[DFT (r2SCAN)] Co4CuAl5 (space group No. 123), (101) surface plane, film thickness 11.1 Å: mean distance to the nearest neighbour = 2.445 Å, distance between the film's outermost nuclei = 10.69 Å, shortest distance between two atoms = 2.378 Å
[DFT (r2SCAN)] La5CS4 (space group I4/m), (110) surface, 12.9 Å film: mean distance to the nearest neighbour = 2.759 Å, distance between the film's outermost nuclei = 11.63 Å, shortest distance between two atoms = 2.407 Å
[DFT (r2SCAN)] HfTa3Si2 (space group No. 42), (110) surface plane, film thickness 4.4 Å: mean distance to the nearest neighbour = 2.596 Å, distance between the film's outermost nuclei = 2.672 Å, shortest distance between two atoms = 2.553 Å
[DFT (r2SCAN)] V3Ru3Ga2 (space group R3m), (11-20) surface, 8.4 Å film: mean distance to the nearest neighbour = 2.478 Å, distance between the film's outermost nuclei = 7.179 Å, shortest distance between two atoms = 2.395 Å
[DFT (r2SCAN)] Ti5Co6Ni (space group No. 71), (001) surface plane, film thickness 11.8 Å: mean distance to the nearest neighbour = 2.413 Å, distance between the film's outermost nuclei = 10.41 Å, shortest distance between two atoms = 2.294 Å
[DFT (r2SCAN)] HfPd4Al3 (space group No. 166), (11-20) surface plane, film thickness 4.4 Å: mean distance to the nearest neighbour = 2.602 Å, distance between the film's outermost nuclei = 2.210 Å, shortest distance between two atoms = 2.584 Å
[DFT (r2SCAN)] SrAu2Cu (space group R-3m), (10-10) surface, 3.8 Å film: mean distance to the nearest neighbour = 2.701 Å, distance between the film's outermost nuclei = 3.110 Å, shortest distance between two atoms = 2.523 Å
[DFT (r2SCAN)] Au6Ag2In (space group C2/m), (010) surface, 8.3 Å film: mean distance to the nearest neighbour = 2.859 Å, distance between the film's outermost nuclei = 7.008 Å, shortest distance between two atoms = 2.837 Å
[hybrid DFT (HSE06)] Ba2CdZnO2S2 (space group No. 156), (11-20) surface plane, film thickness 4.1 Å: mean distance to the nearest neighbour = 2.156 Å, distance between the film's outermost nuclei = 2.246 Å, shortest distance between two atoms = 1.834 Å
[DFT (r2SCAN)] BaInP (space group No. 129), (110) surface plane, film thickness 9.6 Å: mean distance to the nearest neighbour = 2.709 Å, distance between the film's outermost nuclei = 6.520 Å, shortest distance between two atoms = 2.448 Å
[DFT (r2SCAN)] Co4Ni5 (space group No. 139), (100) surface plane, film thickness 11.0 Å: mean distance to the nearest neighbour = 2.397 Å, distance between the film's outermost nuclei = 9.728 Å, shortest distance between two atoms = 2.307 Å
[DFT (r2SCAN)] AuPd2InSn2 (space group P-3m1), (10-10) surface, 15.9 Å film: mean distance to the nearest neighbour = 2.723 Å, distance between the film's outermost nuclei = 15.51 Å, shortest distance between two atoms = 2.642 Å
[DFT (r2SCAN)] Sr2Ag (space group I4/mcm), (101) surface, 7.9 Å film: mean distance to the nearest neighbour = 3.279 Å, distance between the film's outermost nuclei = 6.083 Å, shortest distance between two atoms = 3.173 Å
[DFT (r2SCAN)] ZrNiCuSi2 (space group No. 119), (100) surface plane, film thickness 7.4 Å: mean distance to the nearest neighbour = 2.355 Å, distance between the film's outermost nuclei = 6.021 Å, shortest distance between two atoms = 2.215 Å
[r2SCAN+D3(BJ)] BiIn3Te6 (space group No. 11), 2D sheet, layer count 2: mean distance to the nearest neighbour = 2.861 Å, height between the outermost atoms = 23.27 Å, mean spacing of the layers = 12.48 Å
[DFT-PBEsol] ScTlGeCl6, (11-20) slab, thickness ≈ 10 Å, indices referred to the ordered cell, Br substituted for the outermost Cl: mean distance to the nearest neighbour = 2.499 Å, height between the outermost atoms = 9.845 Å, distance from a replaced site to the nearest atom of the rest of the film = 2.524 Å
[r2SCAN+rVV10] ordered W0.5Mo0.5O3 (space group No. 6), 2D sheet, thickness 1 layer: mean distance to the nearest neighbour = 1.776 Å, height between the outermost atoms = 6.335 Å, lattice constant a = 3.704 Å, lattice constant b = 3.811 Å
[DFT (r2SCAN)] Ta4Mo (space group No. 166), (0001) surface plane, film thickness 4.7 Å: mean distance to the nearest neighbour = 2.563 Å, distance between the film's outermost nuclei = 3.382 Å, shortest distance between two atoms = 2.506 Å
[DFT (r2SCAN)] MgNiIn (space group No. 62), (010) surface plane, film thickness 10.7 Å: mean distance to the nearest neighbour = 2.559 Å, distance between the film's outermost nuclei = 8.793 Å, shortest distance between two atoms = 2.519 Å
[hybrid DFT (HSE06)] Cs2LiSb (space group No. 63), (010) surface plane, film thickness 17.5 Å: mean distance to the nearest neighbour = 3.174 Å, distance between the film's outermost nuclei = 16.77 Å, shortest distance between two atoms = 2.567 Å
[hybrid DFT (HSE06)] LiLuTe2 (space group P-3m1), (11-20) surface, 8.4 Å film: mean distance to the nearest neighbour = 2.847 Å, distance between the film's outermost nuclei = 6.844 Å, shortest distance between two atoms = 2.770 Å
[DFT-PBEsol] Pd4Au4Ag, (100) slab, thickness ≈ 8 Å, indices referred to the ordered cell, Li substituted for the outermost Au: mean distance to the nearest neighbour = 2.629 Å, height between the outermost atoms = 6.829 Å, distance from a replaced site to the nearest atom of the rest of the film = 2.527 Å
[DFT (r2SCAN)] La3Ru2Cu4 (space group No. 12), (010) surface plane, film thickness 4.2 Å: mean distance to the nearest neighbour = 2.442 Å, distance between the film's outermost nuclei = 3.984 Å, shortest distance between two atoms = 2.349 Å
[DFT-PBEsol] MgPdF4, (010) slab, approximately 13 Å in thickness, {110}-oriented in the parent tetragonal frame, chlorine in place of the outermost fluorine: mean distance to the nearest neighbour = 2.050 Å, height between the outermost atoms = 13.50 Å, distance from a replaced site to the nearest atom of the rest of the film = 2.365 Å
[hybrid DFT (HSE06)] Ca4PBr5 (space group No. 12), (010) surface plane, film thickness 8.3 Å: mean distance to the nearest neighbour = 2.819 Å, distance between the film's outermost nuclei = 7.000 Å, shortest distance between two atoms = 2.689 Å
[hybrid DFT (HSE06)] ordered In0.2Ga0.8As (space group No. 8), (010) surface plane, film thickness 6.1 Å: mean distance to the nearest neighbour = 2.463 Å, distance between the film's outermost nuclei = 4.724 Å, shortest distance between two atoms = 2.427 Å
[hybrid DFT (HSE06)] Cd4ZnS3Se2 (space group No. 8), (010) surface plane, film thickness 4.1 Å: mean distance to the nearest neighbour = 2.410 Å, distance between the film's outermost nuclei = 2.958 Å, shortest distance between two atoms = 2.255 Å
[DFT-PBEsol] Sc6Ag5Sn, (001) slab, parent-cubic {110} orientation, thickness of about 7 Å, with replacement of the outermost silver by copper: mean distance to the nearest neighbour = 2.785 Å, height between the outermost atoms = 4.721 Å, distance from a replaced site to the nearest atom of the rest of the film = 2.652 Å
[hybrid DFT (HSE06)] Cd5HgTe6 (space group No. 5), (100) surface plane, film thickness 13.8 Å: mean distance to the nearest neighbour = 2.799 Å, distance between the film's outermost nuclei = 12.07 Å, shortest distance between two atoms = 2.778 Å
[DFT-PBEsol] La3Ga2Ge4, (001) slab, thickness ≈ 8 Å, indices referred to the ordered cell, Sn substituted for the outermost Ga: mean distance to the nearest neighbour = 2.739 Å, height between the outermost atoms = 6.467 Å, distance from a replaced site to the nearest atom of the rest of the film = 2.612 Å
[DFT (r2SCAN)] Rh8Al (space group I4/mmm), (110) surface, 5.7 Å film: mean distance to the nearest neighbour = 2.598 Å, distance between the film's outermost nuclei = 3.603 Å, shortest distance between two atoms = 2.593 Å
[DFT (r2SCAN)] La3Cu2Zn7 (space group No. 12), (100) surface plane, film thickness 13.2 Å: mean distance to the nearest neighbour = 2.681 Å, distance between the film's outermost nuclei = 12.00 Å, shortest distance between two atoms = 2.404 Å